{"formula": "Br-adsorbed Si(111) (θ = 11.7 Br/nm², clean starting surface: 2×2 with adatoms and rest atoms)", "case": "reaction 1/2 Br2(g) → Br(surface), surface area of 1.53 nm² per cell", "xc": "HSE06//r2SCAN+rVV10", "remark": "r2SCAN+rVV10 missed its lab check on metals; a rebuilt layer, which a real surface needn't reach; this coverage is unstable against its neighbours, or a lower structure was missed", "mean reaction energy (from zero up to this coverage) [eV]": -1.58, "mean reaction energy (from 10.4 per nm² up to this coverage) [eV]": 0.44}
{"formula": "4H-SiC(000-1):H (1 ML H on the top C layer) after substitution of 3.1 H nm⁻² by I", "case": "reaction H(surface) + 1/2 I2(g) → I(surface) + 1/2 H2(g), surface area of 0.98 nm² per cell", "xc": "rev-vdW-DF2//r2SCAN+rVV10", "remark": "r2SCAN+rVV10 missed its lab check on metals; on the hexagonally stacked one of this polytype's two terraces", "mean reaction energy (from zero up to this coverage) [eV]": 0.19}
{"formula": "initially clean Ir(111) after adsorption of 15.7 H atoms per nm²", "case": "reaction H(g) → H(surface), surface area of 0.76 nm² per cell", "xc": "r2SCAN+rVV10", "remark": "this method missed its lab check", "mean reaction energy (from zero up to this coverage) [eV]": -2.90}
{"formula": "initially clean Ta(110) after adsorption of 4.3 O atoms per nm²", "case": "reaction H2O(g) → O(surface) + H2(g), surface area of 0.92 nm² per cell", "xc": "RPBE//r2SCAN+rVV10", "remark": "r2SCAN+rVV10 missed its lab check", "mean reaction energy (from zero up to this coverage) [eV]": -2.27}
{"formula": "initially clean bixbyite Y2O3(111) with 4.6 O atoms per nm² each replaced by 2 Br", "case": "reaction O(surface) + 2 HBr(g) → 2 Br(surface) + H2O(g), surface area of 1.94 nm² per cell", "xc": "rev-vdW-DF2//r2SCAN+rVV10", "remark": "not checked against measurements; a rebuilt layer, which a real surface needn't reach", "mean reaction energy (from zero up to this coverage) [eV]": -2.26, "mean reaction energy (from 3.1 per nm² up to this coverage) [eV]": -1.08}
{"formula": "initially bare Si0.5Ge0.5(100), with buckled dimers (p(2×2)), after adsorbing 13.1 H per nm²", "case": "reaction 1/2 H2(g) → H(surface), 1.23 nm² cell", "xc": "rev-vdW-DF2//r2SCAN+rVV10", "remark": "r2SCAN+rVV10 missed its lab check on metals; a rebuilt layer, which a real surface needn't reach; one random arrangement of the alloy", "mean reaction energy (from zero up to this coverage) [eV]": -0.33, "mean reaction energy (from 9.8 per nm² up to this coverage) [eV]": 0.06}
{"formula": "initially bare Rh(111), after adsorbing 12.1 F per nm²", "case": "reaction 1/2 F2(g) → F(surface), 0.75 nm² cell", "xc": "rev-vdW-DF2//r2SCAN+rVV10", "remark": "r2SCAN+rVV10 missed its lab check; a rebuilt layer, which a real surface needn't reach; r2SCAN+rVV10's magnetism here may be an artefact", "mean reaction energy (from zero up to this coverage) [eV]": -2.31, "mean reaction energy (from 8.0 per nm² up to this coverage) [eV]": -2.00}
{"formula": "initially clean Ge(100)-p(2×2) with buckled dimers after adsorption of 6.3 HCl molecules per nm²", "case": "reaction HCl(g) → HCl(surface, split or whole), surface area of 1.28 nm² per cell", "xc": "r2SCAN+rVV10", "remark": "this method missed its lab check on metals; a rebuilt layer, which a real surface needn't reach", "mean reaction energy (from 4.7 per nm² up to this coverage) [eV]": -0.44}
{"formula": "initially clean Al(100) after adsorption of 3.1 Br atoms per nm²", "case": "reaction HBr(g) → Br(surface) + 1/2 H2(g), surface area of 1.27 nm² per cell", "xc": "RPBE//r2SCAN+rVV10", "remark": "r2SCAN+rVV10 missed its lab check; a rebuilt layer, which a real surface needn't reach", "mean reaction energy (from zero up to this coverage) [eV]": -1.13}
{"formula": "rearranged form of hydroxylated tetragonal SrTiO3(001), SrO-ended, with OH that bridge two Sr and lattice OH, after adsorbing 3.3 HCl per nm²", "case": "reaction HCl(g) → HCl(surface, split or whole), 1.21 nm² cell", "xc": "r2SCAN+rVV10", "remark": "not checked against measurements; a rebuilt layer, which a real surface needn't reach", "mean reaction energy (from zero up to this coverage) [eV]": -1.97, "mean reaction energy (from 1.7 per nm² up to this coverage) [eV]": -1.83}
{"formula": "AlN(10-10) + 13.0 Cl/nm² (adsorbed on the bare surface)", "case": "reaction 1/2 Cl2(g) → Cl(surface), surface area of 0.93 nm² per cell", "xc": "rev-vdW-DF2//r2SCAN+rVV10", "remark": "not checked against measurements; a rebuilt layer, which a real surface needn't reach", "mean reaction energy (from zero up to this coverage) [eV]": -1.28, "mean reaction energy (from 8.6 per nm² up to this coverage) [eV]": -0.22}
{"formula": "diamond(111), with one H on each top C atom, after adsorbing 6.8 HF per nm²", "case": "reaction HF(g) → HF(surface, split or whole), surface area of 0.88 nm² per cell", "xc": "r2SCAN+rVV10", "remark": "this method missed its lab check on metals; a rebuilt layer, which a real surface needn't reach", "mean reaction energy (from zero up to this coverage) [eV]": 0.03, "mean reaction energy (from 4.6 per nm² up to this coverage) [eV]": -0.51}
{"formula": "initially clean Cu2O(111) with 9.7 adsorbed HBr molecules per nm²", "case": "reaction HBr(g) → HBr(surface, split or whole), surface area of 1.24 nm² per cell", "xc": "r2SCAN+rVV10", "remark": "not checked against measurements; a rebuilt layer, which a real surface needn't reach", "mean reaction energy (from zero up to this coverage) [eV]": -1.53, "mean reaction energy (from 7.3 per nm² up to this coverage) [eV]": -0.90}
{"formula": "fluorinated monoclinic HfO2(001), with 7.6 bridging F per nm², after replacing 2.8 O per nm² by 2 F each", "case": "reaction O(surface) + 2 HF(g) → 2 F(surface) + H2O(g), surface area of 1.05 nm² per cell", "xc": "RPBE//r2SCAN+rVV10", "remark": "not checked against measurements; a rebuilt layer, which a real surface needn't reach; the starting surface has a lower form", "mean reaction energy (from zero up to this coverage) [eV]": -1.30, "mean reaction energy (from 1.9 per nm² up to this coverage) [eV]": -1.22}
{"formula": "initially bare wurtzite ZnO(10-10) with 1.5 × 10¹⁴ O cm⁻² each replaced by 2 Br", "case": "reaction O(surface) + 2 HBr(g) → 2 Br(surface) + H2O(g), surface area of 1.34 nm² per cell", "xc": "HSE06//r2SCAN+rVV10", "remark": "not checked against measurements; a rebuilt layer, which a real surface needn't reach", "mean reaction energy (from 0.7 per nm² up to this coverage) [eV]": -2.85}
{"formula": "initially clean Co(0001) after adsorption of 1.6 Cl atoms per nm²", "case": "reaction Cl(g) → Cl(surface), surface area of 0.63 nm² per cell", "xc": "r2SCAN+rVV10", "remark": "this method missed its lab check", "mean reaction energy (from zero up to this coverage) [eV]": -4.00}